Q: What does PBEsol give for rhombohedral Ca4N2HCl (R-3m)?
A: The lowest ω_opt(Γ) (< 0 if imaginary) is 67.87 cm^-1, the mean high-frequency relative permittivity is 5.064, the zero-frequency electronic refractive index (directional average) is 2.250 and the optical birefringence (extraordinary minus ordinary) is -0.061.

Task: estimate the r2SCAN result for Fe4Ni5 (I4/mmm).
Answer: lowest ω_opt(Γ) (< 0 if imaginary) 81.29 cm^-1

Q: What does PBEsol give for delafossite PtCoO2 (biaxial ε∥ = +1.5%, (10-10) plane)?
A: The lowest ω_opt(Γ) (< 0 if imaginary) is 157.9 cm^-1.

Q: What does r2SCAN give for tetragonal BaLaRuO4 (I4mm)?
A: The lowest ω_opt(Γ) (< 0 if imaginary) is 79.37 cm^-1.

Q: What does r2SCAN give for LiCo2P2 (I4/mmm)?
A: The lowest ω_opt(Γ) (< 0 if imaginary) is 215.4 cm^-1.

Q: What does HSE06+D3(BJ) give for ZrTe2 (R-3m) (+1% biaxial strain in the (0001) plane, other dimensions held)?
A: The lowest ω_opt(Γ) (< 0 if imaginary) is 104.9 cm^-1.

Q: What does r2SCAN give for LaAgMgGa4 (P4/mmm) (remark: doubtful)?
A: The lowest ω_opt(Γ) (< 0 if imaginary) is 51.74 cm^-1.

Task: estimate the PBEsol result for trigonal Y2ZrN3 (P-3m1) (pressure: 4 GPa).
Answer: lowest ω_opt(Γ) (< 0 if imaginary) 140.2 cm^-1

Q: What does HSE06 give for tetragonal ZrVSn (P4/nmm)?
A: The lowest ω_opt(Γ) (< 0 if imaginary) is 83.20 cm^-1.

Q: What does Stillinger-Weber (force field) give for rhombohedral Cd4HgS4Se (R3m)?
A: The lowest ω_opt(Γ) (< 0 if imaginary) is 41.16 cm^-1.

Q: What does r2SCAN give for tetragonal KAuC2 (P4_2/mmc) (biaxial ε∥ = -2.4%, (001) plane)?
A: The lowest ω_opt(Γ) (< 0 if imaginary) is 25.54 cm^-1, the mean high-frequency relative permittivity is 4.227, the zero-frequency electronic refractive index (directional average) is 2.056 and the optical birefringence (extraordinary minus ordinary) is -0.468.

Q: What does r2SCAN give for cubic NbZrMo4 (F-43m)?
A: The lowest ω_opt(Γ) (< 0 if imaginary) is 164.6 cm^-1.